Calculated properties

We ran transition-state theory on rev-vdW-DF2//r2SCAN+rVV10 on the reaction C4H9S* + H* → BuSH at a full inhibitor layer of butanethiol (bound by BuSH + NH2* → C4H9S* + NH3; 3.8 per nm²) on aminated (001) surface of monoclinic HfO2 with bridging NH2 and OH densities of 3.8 and 3.8 nm⁻², respectively (1.06 nm² surface unit cell) (remark: r2SCAN+rVV10 missed its lab check on layers' densities and losses; a lower path may exist; the slab has a lower form) and found that its log10 of net reaction events per site per second at 150 °C, disregarding competing reactions is 2.5, its log10 of net reaction events per site per second at 250 °C, disregarding competing reactions is 5.3, its log10 of net reaction events per site per second at 350 °C, disregarding competing reactions is 6.7 and its log10 of net reaction events per site per second at 450 °C, disregarding competing reactions is 7.7.
We ran rev-vdW-DF2//r2SCAN+rVV10 on the reaction Zr(NMe2)4 → C8H23N4Zr* + H* (by C-H scission; Zr(NMe2)4 = tetrakis(dimethylamido)zirconium) at a full inhibitor layer of butanethiol (bound by BuSH → C4H9S* + ½ H2; 6.1 per nm²) on bare W(110) (1.48 nm² cell) (remark: not checked against measurements; from a constrained structure, not a true saddle) and found that its transition-state energy referenced to the reactants at infinite separation is 6.92 eV, its activation energy from the adsorbed state is 7.35 eV and its ΔETS = ETS(with inhibitor) − ETS(without inhibitor), best site on each surface is 10.13 eV.
We ran rev-vdW-DF2//r2SCAN+rVV10 on the reaction O-H* + AlH3(NMe3) → O-AlH2(NMe3)* + H2 (AlH3(NMe3) = trihydrido(trimethylamine)aluminium) at a full inhibitor layer of (dimethylamino)trimethylsilane (bound by SiMe3(NMe2) + H* → SiC3H9* + C2H7N; 2.8 per nm²) on non-crystalline SiO2 with 4.1 surface OH groups per square nanometer (1.45 nm² surface unit cell) (remark: not checked against measurements; one patch of a glass that a learned potential made; the slab has a lower form) and found that its transition-state energy referenced to the reactants at infinite separation is 0.81 eV, its activation energy from the adsorbed state is 1.21 eV, its ΔETS = ETS(with inhibitor) − ETS(without inhibitor), best site on each surface is 1.51 eV, its final-state energy with products adsorbed, relative to reactants at infinite separation is -0.66 eV and its ΔE, separated reactants → separated products is -0.57 eV.
When tricarbonyl(trimethylenemethane)ruthenium adsorbed on a full inhibitor layer of methanesulfonic acid (bound by MeSO3H → CH3SO3* + ½ H2; 5.6 per nm²), less one molecule per cell, on clean TiN(100) surface (1.78 nm² surface unit cell) is calculated with optB88-vdW//r2SCAN+rVV10 (remark: not checked against measurements; its electronic state is in doubt), the adsorption energy of the intact molecule, negative when bound is -0.97 eV.
We ran transition-state theory on r2SCAN+rVV10 on bis(diethylamino)silane adsorbed on a full inhibitor layer of butanethiol (bound by BuSH → C4H9S* + ½ H2; 6.1 per nm²), less one molecule per cell, on clean (111) surface of copper (1.48 nm² surface unit cell) (remark: not checked against measurements; with estimated vibrations) and found that its decadic logarithm of the molecular desorption rate constant in s⁻¹ at 150 °C is 12.2.
When MoO2Cl2 adsorbed on a full inhibitor layer of acetic acid (bound by AcOH → C2H3O2* + ½ H2; 5.2 per nm²) on bare cubic TaN(100), distorted (1.54 nm² cell, gas at 10 Pa) is calculated with transition-state theory on rev-vdW-DF2//r2SCAN+rVV10 (remark: not checked against measurements; the adsorbed precursor is ionized, so this holds only at about one per cell; the ideal slab's distortion is peculiar to this cell; with estimated vibrations), the log10 of the equilibrium fractional coverage of the molecular (non-dissociated) precursor state at 400 °C, ignoring its reactions is -7.1.
When the reaction MoOCl4 → MoCl4* + O* on clean (10-10) surface of ruthenium (0.92 nm² surface unit cell) is calculated with r2SCAN+rVV10 (remark: r2SCAN+rVV10's magnetism here may be an artefact), the Mo–O separation at the saddle point for the bond that breaks is 2.44 Å and the TS imaginary frequency (lower bound) is 173 cm⁻¹.
We ran transition-state theory on HSE06-D3(BJ)//r2SCAN+rVV10 (no better than guessing on published processes) on the initial uptake of MoO2Cl2 with no inhibitor on H-terminated Si(110) (one H per top-layer Si atom) vs. amorphous HfO2 with 6.7 OH/nm² (at 10 Pa precursor) (remark: r2SCAN+rVV10 missed its lab check on sticking probabilities; first steps on ideal surfaces, not a film's selectivity; one patch of a glass that a learned potential made; the limits are for a further step that takes 1 s or no time; this approach missed its lab check on selectivity) and found that its lower bound on log10[r(H:Si(110))/r(HfO2)] at 250 °C is -11.2, its lower bound on log10[r(H:Si(110))/r(HfO2)] at 400 °C is -12.5, its lower bound on log10[r(H:Si(110))/r(HfO2)] at 550 °C is -10.8, its upper limit of the uptake-rate contrast in decades, H-terminated Si(110) over HfO2, at 250 °C is -8.3, its upper limit of the uptake-rate contrast in decades, H-terminated Si(110) over HfO2, at 400 °C is -7.4 and its upper limit of the uptake-rate contrast in decades, H-terminated Si(110) over HfO2, at 550 °C is -6.8.
When the reaction C6H9* + H2O → hexyne + OH* at a full inhibitor layer of 3-hexyne (bound by hexyne → C6H9* + H*; 2.6 per nm²) on bare C54-TiSi2(001) (1.57 nm² cell, gas at 10 Pa) is calculated with transition-state theory on r2SCAN+rVV10 (remark: this method missed its lab check on layers' densities and losses; the slab has a lower form; with estimated vibrations), the Arrhenius activation energy for reaction from the adsorbed state (250 °C) is 0.20 eV, the log₁₀ of the Arrhenius prefactor for the surface reaction starting from the adsorbed state, in s⁻¹, at 250 °C is 11.8, the log10 of the rate constant from the adsorbed state in s⁻¹ at 250 °C is 9.8, the common logarithm of the rate coefficient for the reverse process (per second) at 250 °C is 6.7, the −kB d ln k_des/d(1/T) of the gaseous product at 250 °C is 1.63 eV and the log10(ν_des / s⁻¹) of the gaseous product at 250 °C is 19.4.
When H2 adsorbed on a-Al2O3 (7.2 OH/nm²) bearing O-Mo(PhEt)(PhEt·H)* formed by O-H* + Mo(PhEt)2 → O-Mo(PhEt)(PhEt·H)* (2.22 nm² supercell, gas pressure 10 Pa) is calculated with transition-state theory on rev-vdW-DF2//r2SCAN+rVV10 (remark: not checked against measurements; one patch of a glass that a learned potential made; the slab has a lower form), the log10 of the equilibrium fractional coverage of the molecular (non-dissociated) precursor state at 250 °C, ignoring its reactions is -7.5.
When the reaction C2H3O2* → C2H3O* + O* at a full inhibitor layer of acetic acid (bound by AcOH + OH* → C2H3O2* + H2O; 3.8 per nm²) on OH-terminated disordered RuO2 layer on Ru(0001) at 3.8 OH/nm², modelling native ruthenium oxide (1.57 nm² surface unit cell) is calculated with r2SCAN+rVV10 (remark: this method missed its lab check on layers' densities and losses; a lower path may exist; one patch of a glass that a learned potential made), the activation barrier is 2.12 eV.
We ran transition-state theory on rev-vdW-DF2//r2SCAN+rVV10 on the reaction Ge-H* + Si2H6 → Ge-SiH3* + SiH4 on Ge(100)-(2×1):H with one H per dimer atom (1.28 nm² supercell, gas pressure 10 Pa) (remark: this method missed its lab check on sticking probabilities; other bonds change too; with estimated vibrations) and found that its log10 of the rate constant from the adsorbed state in s⁻¹ at 250 °C is -3.7.
We ran transition-state theory on HSE06-D3(BJ)//r2SCAN+rVV10 on tetrakis(dimethylamido)zirconium adsorbed on a full inhibitor layer of butanethiol (bound by BuSH + OH* → C4H9S* + H2O; 3.0 per nm²) on hydroxylated monoclinic ZrO2 (-111) surface with a bridging OH density of 4.5 nm⁻² (1.33 nm² supercell, gas pressure 10 Pa) (remark: not checked against measurements; with estimated vibrations) and found that its log10 of the equilibrium fractional coverage of the molecular (non-dissociated) precursor state at 250 °C, ignoring its reactions is -12.4.
We ran transition-state theory on rev-vdW-DF2//r2SCAN+rVV10 on the reaction Ru(acac)(CO)2* + H2 → RuH(CO)2* + Hacac on amorphous MoO3 with 4.1 OH per nm² (a model of molybdenum's native oxide), carrying the product of O-H* + Ru(acac)2(CO)2 → O-Ru(acac)(CO)2* + Hacac (1.46 nm² supercell, gas pressure 10 Pa) (remark: not checked against measurements; a lower path may exist; one patch of a glass that a learned potential made; the precursor's own reaction is doubtful) and found that its Arrhenius activation energy for reaction from the adsorbed state (250 °C) is 1.88 eV, its log10 of the rate constant from the adsorbed state in s⁻¹ at 250 °C is -6.3, its common logarithm of the rate coefficient for the reverse process (per second) at 250 °C is -4.7 and its log10 of the reaction probability at 250 °C is -19.3.
We ran transition-state theory on optB88-vdW//r2SCAN+rVV10 on HfCl4 adsorbed on a full inhibitor layer of aniline (bound by aniline + OH* → C6H6N* + H2O; 3.3 per nm²) on hydroxylated hexagonal La2O3(0001) (10.0 OH/nm²) (1.20 nm² surface unit cell) (remark: not checked against measurements; the slab has a lower form; the surface has many forms, and lower ones may exist; with estimated vibrations) and found that its Arrhenius Ea for molecular desorption at 250 °C is 0.71 eV, its decadic logarithm of the molecular desorption rate constant in s⁻¹ at 150 °C is 10.8 and its decadic logarithm of the molecular desorption rate constant in s⁻¹ at 250 °C is 12.4.
We ran r2SCAN+rVV10 on the reaction Si-H* + SnCl4 → Si-SnCl3* + HCl on Si(100)-(2×1):H with one H per dimer atom (1.18 nm² surface unit cell) (remark: not checked against measurements) and found that its final-state energy with products adsorbed, relative to reactants at infinite separation is -0.57 eV and its reaction energy for desorption of the gaseous product is 0.27 eV.
We ran transition-state theory on HSE06-D3(BJ)//r2SCAN+rVV10 on the reaction N-H* + Ru(PhEt)(Et-chd) → N-Ru(PhEt)(Et-chd·H)* (Ru(PhEt)(Et-chd) = (1-ethyl-1,4-cyclohexadiene)(ethylbenzene)ruthenium) on a-Si3N4 with 4.3 F/nm² and 4.3 NH/nm² (1.16 nm² supercell, gas pressure 10 Pa) (remark: r2SCAN+rVV10 missed its lab check on sticking probabilities; a lower path may exist; crowded by its periodic images; its edge-sharing tetrahedra may be unusually reactive; one patch of a glass that a learned potential made; the saddle may be that of another motion; the slab has a lower form; with estimated vibrations) and found that its log10 of the rate constant from the adsorbed state in s⁻¹ at 250 °C is -4.2.
We ran HSE06-D3(BJ)//r2SCAN+rVV10 on the reaction Si-H* + Hf(OtBu)4 → Si-OtBu* + HfH(OtBu)3 (Hf(OtBu)4 = tetrakis(tert-butoxo)hafnium) on 4H-SiC(0001), with one H on each top Si atom (1.56 nm² cell) (remark: r2SCAN+rVV10 missed its lab check on barriers; a lower path may exist; on the hexagonally stacked one of this polytype's two terraces) and found that its activation energy from the adsorbed state is 2.91 eV and its transition-state energy referenced to the reactants at infinite separation is 2.00 eV.
We ran r2SCAN+rVV10 on the reaction Ru(EtCp)2 → C14H17Ru* + H* (by C-H scission; Ru(EtCp)2 = bis(ethylcyclopentadienyl)ruthenium) at a full inhibitor layer of aniline (bound by aniline → C6H6N* + ½ H2; 3.0 per nm²), less one molecule per cell, on bare Rh(111) (0.99 nm² cell) (remark: r2SCAN+rVV10's magnetism here may be an artefact) and found that its interatomic distance between the reacting carbon and hydrogen atoms at the transition state is 1.58 Å, its interatomic distance between the reacting hydrogen and rhodium atoms at the transition state is 1.60 Å and its interatomic distance between the reacting carbon and rhodium atoms at the transition state is 2.06 Å.
When the reaction Ru(dmbd)(CO)3 → RuC9H10O3* (in which its C bonds to the surface's O; Ru(dmbd)(CO)3 = tricarbonyl(2,3-dimethylbutadiene)ruthenium) on non-crystalline InGaZnO4 with 6.9 surface OH groups per square nanometer (1.16 nm² surface unit cell) is calculated with HSE06-D3(BJ)//r2SCAN+rVV10 (remark: not checked against measurements; one patch of a glass that a learned potential made; the slab has a lower form), the final-state energy with products adsorbed, relative to reactants at infinite separation is -0.70 eV.
When the reaction O-[C5H13O2Si]* + HfCl4 → O-HfCl3* + [C5H13O2Si]Cl at a full inhibitor layer of trimethoxy(propyl)silane (bound by Si(nPr)(OMe)3 + H* → SiC5H13O2* + CH4O; 2.0 per nm²) on amorphous WO3 with 4.1 OH per nm² (a model of tungsten's native oxide) (1.46 nm² cell, gas at 10 Pa) is calculated with transition-state theory on r2SCAN+rVV10 (remark: not checked against measurements; from a constrained structure, not a true saddle; one patch of a glass that a learned potential made; with estimated vibrations), the log₁₀ of the Arrhenius prefactor for the surface reaction starting from the adsorbed state, in s⁻¹, at 250 °C is 13.1 and the log10 of the rate constant from the adsorbed state in s⁻¹ at 250 °C is -10.5.
When MoO2Cl2 adsorbed on a full inhibitor layer of (dimethylamino)trimethylsilane (bound by SiMe3(NMe2) + H* → SiC3H9* + C2H7N; 2.3 per nm²), less one molecule per cell, on hydroxylated rutile SnO2(110), with 4.7 terminal OH and 4.7 bridging OH per nm² (1.29 nm² cell) is calculated with transition-state theory on rev-vdW-DF2//r2SCAN+rVV10 (remark: not checked against measurements; sensitive to the slab's thickness; with estimated vibrations), the decadic logarithm of the molecular desorption rate constant in s⁻¹ at 250 °C is 12.0.
We ran transition-state theory on rev-vdW-DF2//r2SCAN+rVV10 on the reaction O-H* + MoO2Cl2 → O-MoO2Cl* + HCl on Si0.5Ge0.5(100) whose mixed Si-Ge dimers bear OH on Si and H on Ge, on alternating sides of the row (1.22 nm² supercell, gas pressure 10 Pa) (remark: this method missed its lab check on sticking probabilities; a lower, reacted state exists; one random arrangement of the alloy) and found that its Arrhenius activation energy for reaction from the adsorbed state (250 °C) is 0.44 eV, its log10 of the rate constant from the adsorbed state in s⁻¹ at 250 °C is 8.4, its common logarithm of the rate coefficient for the reverse process (per second) at 250 °C is 9.8 and its log10 of the reaction probability at 250 °C is -2.9.
When the reaction Ru(tmm)(CO)3 → Ru(tmm)(CO)2* + CO (Ru(tmm)(CO)3 = tricarbonyl(trimethylenemethane)ruthenium) at a full inhibitor layer of aniline (bound by aniline + OH* → C6H6N* + H2O; 3.6 per nm²), less one molecule per cell, on wz-CoO(0001) with 5.7 bridging OH nm⁻², as a model of the native oxide on cobalt (1.40 nm² surface unit cell) is calculated with r2SCAN+rVV10 (remark: not checked against measurements; other bonds change too), the final-state energy with products adsorbed, relative to reactants at infinite separation is 0.55 eV and the ΔE, separated reactants → separated products is 0.67 eV.